Computed values

hexagonal Al3 Ir1 (P6_3/mmc) by PBEsol + non-self-consistent spin-orbit coupling on rescaled r2SCAN geometries => bulk DOS at the Fermi level 0.254 states/(eV atom)